First-principles data

Task: estimate the r2SCAN result for the point defect Rh_{Ga} in cubic gallium monoarsenide (charge +2).
Answer: As Bader charge (mean of 4 atoms, 2.4 Å from defect centre) -0.40 e and Ga Bader charge (mean of 11 atoms, 4.0 Å from defect centre) 0.65 e